DFT results

Calculations on an O atom (neighbours In at 2.01 Å (which has 5 O), In at 2.11 Å (5 O), In at 2.19 Å (5 O); 2.63 Å from the defect) at an O vacancy (charge +2; the missing O was bonded to 3 In and 1 Ga; nearest metals In at 2.3 Å, In at 2.4 Å, Ga at 2.4 Å, In at 2.5 Å and Ga at 3.7 Å) in amorphous multicomponent oxide with In, Ga and Zn cations in a mole ratio of 3:2:1 with r2SCAN with half a core hole (remark: such values missed their lab check; a learned potential made the glass) yield an O K-edge XAS onset shift vs. the same atom in the defect-free structure of -1.36 eV and a ΔE_centroid (O K-edge XAS, relative to the same atom without the defect) of -0.32 eV. Calculations on HCOOH/fluorinated rutile-TiO2(110) (F_t 5.2 nm⁻², F_br 5.2 nm⁻²) (molecularly adsorbed at 0.87 per nm²) with ωB97M-V//r2SCAN+rVV10 (remark: not checked against measurements; depends on the slab's thickness; the surface is metastable, as it has a lower form) yield an electronic adsorption energy ΔE_ads, exothermic negative of -0.32 eV. Calculations on an O atom (bonded to 2 In and 2 Zn; 2.80 Å from the defect) at interstitial H (charge -1; as H on metal; nearest metals In at 1.9 Å, In at 1.9 Å, In at 3.2 Å, In at 3.2 Å and In at 3.5 Å) in indium zinc oxide (amorphous, 5 In per 1 Zn) with HSE06 on r2SCAN geometries (remark: such values missed their lab check; a learned potential made the glass; usually not the lowest form at this charge; includes a lasting rearrangement of the glass) yield a ¹⁷O quadrupole coupling C_Q (eQV_zz/h) of -2.13 MHz. Calculations on the reaction Si-OH + HBr → Si-Br + H2O of one molecule with one Si-OH bond in a-SiO2 with OH:Si = 1:6 (Si36O75H6 cell) (at one 1.61 Å bond picked as typical, with the attacked Si bonded to 4 O, and the leaving O to 1 H and 1 Si at an angle of 125° to the bond, in the product) with r2SCAN+rVV10 (remark: the glass is a bond-switching model) yield a distance between the attacked Si and the Br of the molecule of 2.21 Å. Calculations on perovskite BaZrO3 with 1 Ca for Zr and 1 O vacancy in 8 formula units (lowest arrangement found, stress-free, space group Pm) with r2SCAN+rVV10 (remark: not checked against measurements) yield an effective number of nearest neighbors around Zr of 5.8, a maximum displacement of zirconium atoms from their ideal sites of 0.14 Å, a mean distance between calcium and its coordinating neighbours of 2.200 Å, a length of the shortest bond to any calcium atom of 2.166 Å, an effective number of nearest neighbors around Ca of 5 and a maximum displacement of calcium atoms from their ideal sites of 0.03 Å. With HSE, we obtain for interstitial Ag in InAl3P4 in P-43m (an ordered alloy) (remark: a lower state may be missing; less sure for a partly filled d or f shell; a charge may not be stable; the host's gap may be too narrow; this method missed its lab check) an ε(-1/0) − Ev of 2.39 eV and an Ec − ε(-1/0) of 0.01 eV. With rev-vdW-DF2, we obtain for the reaction Ti(N(CH3)2)2Cl2* → Ti(N(CH3)2)Cl2* + N(CH3)2* on Al-terminated Al3Ti(110) precovered with 5.0 C2H5 per nm² (1.4 nm² cell) (remark: this method missed its lab check on clean surfaces' barriers; the barrier may be too high, as the path starts above the reactants' lowest state; the saddle has no imaginary mode on a rigid slab; the program warned about an electronic state; the layer rearranges into a higher form than its reference, and a lower one may exist) an activation energy (Ea) relative to the adsorbed reactant state of 2.39 eV and a saddle-point energy with respect to the gaseous reactant of 1.88 eV. Calculations on the band of the O-H stretch of hydrogen-bonded OH bonded to Ga and In (one mode per cell) at the reacting site after the step O-H* + TiCl4 → O-TiCl3* + HCl on OH-terminated amorphous InGaZnO4 (6.9 OH nm⁻²) (supercell cross-section 1.2 nm²) with r2SCAN+rVV10 (remark: such values missed their lab check in r2SCAN+rVV10; one small patch, and a learned potential made the glass; the product may have lower forms; rough for a hydrogen-bonded group) yield an anharmonic vibrational frequency in the Morse approximation of 3371 1/cm. Calculations on an O atom (bonded to 3 Ga; 3.55 Å from the defect) at interstitial H (charge -1; as H on metal; nearest metals Ga at 1.5 Å, Ga at 3.3 Å, Zn at 3.3 Å, Ga at 3.3 Å and Ga at 3.4 Å) in gallium zinc oxide (amorphous, 2 Ga per 1 Zn) with HSE06 on r2SCAN geometries (remark: such values missed their lab check; a learned potential made the glass; usually not the lowest form at this charge; includes a lasting rearrangement of the glass; the sign means little, as η is near 1) yield a ¹⁷O quadrupole coupling C_Q (eQV_zz/h) of 5.00 MHz. With HSE, we obtain for tetragonal (P42/nmc) Hf0.75Zr0.25O2 with Al on 6.25% of the cation sites and compensating vacancies on 1.56% of the O sites (stress-free, one quasi-random Hf23Zr7Al2O63 cell) (remark: not checked against measurements; the tetragonal cell is distorted, and is tetragonal only on average) a theoretical band gap (counting any defect levels) of 5.87 eV. With r²SCAN, we obtain for a complex of a Sn-on-Hf substitution and a Ta-on-Hf substitution in baddeleyite-type HfO2 (charge +1, atom: O with 1 Sn at 2.07 Å, 1 Ta at 2.07 Å and 1 Hf at 2.10 Å, 2.1 Å from the defect) a net Bader charge on O in the ground state of -1.26 e and a shift in the QTAIM atomic charge of O from its value in the defect-free crystal of 0.03 e. Calculations on gaseous NbCl5(C2H4)⁺ (doublet, rearranged, cation of: pentachloro(ethylene)niobium) with ωB97X-D3(BJ) yield a q_Hirshfeld(Nb) of 0.78 e, a lowest Hirshfeld partial charge on any Cl atom of -0.04 e, a most positive Cl net atomic charge by Hirshfeld partitioning of 0.03 e, an unpaired spin population on niobium from Hirshfeld analysis of 0.01, a least positive Hirshfeld spin population of any chlorine atom of 0.00 and a highest Cl Hirshfeld spin population of 0.16. Calculations on a H-on-N substitution in wurtzite AlN in P63mc, No. 186 (net charge -2, off-centre H in the optimised geometry, akin to an interstitial with an adjacent vacancy) with r2SCAN + T-matrix (remark: not checked against measurements; the defect's scattering is probably a little low; a charged defect's resonance can depend on the cell's size; its structure depends on the supercell's size) yield a minimum resonant phonon-scattering frequency, sharp or broad, from the phase shifts δ(ω) of 4.6 THz. With HSE, we obtain for a complex of an Al-on-Si substitution and antisite Si on the N sublattice in beta-Si3N4 in P63/m, No. 176 (N site surrounded by 3 Si atoms averaging 1.74 Å away, m_tot(q = 0) = 0 μB, m_tot(q = -1) = 1 μB, q = 0 not in its ground-state configuration) (remark: one charge is never the lowest (negative U); the pair isn't bound at some charges) a mass-weighted lattice relaxation ΔQ between the 0 and -1 charge states of 2.70 amu^½ Å and a maximum atomic displacement between charge states 0 and -1 of 0.35 Å. Calculations on the reaction Hf(CH3)(NH3)Cp2* → Hf(CH3)Cp2* + NH3* on Hf/N-terminated HfN(100) with r2SCAN+rVV10//rev-vdW-DF2 (remark: the same calculation in rev-vdW-DF2 missed its lab check) yield an activation energy (Ea) relative to the adsorbed reactant state of 0.40 eV. Calculations on the dissociation of adsorbed HI into adsorbed H and I on Ir(111) with 2.9 preadsorbed PF3 per nm² (cell cross-section 1.03 nm^2) with harmonic transition-state theory on optB88-vdW//rev-vdW-DF2 (remark: the same calculation in rev-vdW-DF2 missed its lab check on clean surfaces' barriers; any barrier to entering the layer is left out; the saddle is mainly another motion than the bond's breaking) yield a log10(reaction probability per collision from the gas) at 300 °C, site blocking by the layer ignored of 0.0.